| formula | system | theory | remark | Hf 4f7/2 binding energy (referenced to the vacuum level of the adsorbate-free surface, calibrated to one measured line) [eV] |
|---|---|---|---|---|
| aminated m-HfO₂(001) with 3.8 bridging NH₂/nm² and 3.8 bridging OH/nm² | surface Hf atom (bonded to 5 O, and to O of the adsorbate; 1.4 Å below the adsorbate-free surface's top heavy atom) beside reacted CoCp(CO)2 (turned into C7H7CoNO2 (with NH2 from the slab, on Hf)), coverage 0.95 per nm² | HSE06 ΔSCF on r²SCAN+rVV10 geometries | its lab check passed, but had no case like this; the surface is metastable, as it has a lower form; its calibration, in a metal, may not carry over; other products may be lower; less sure, as electrons probably drifted into a level that the hole pulls down; less sure for a transition metal in a compound | 20.78 |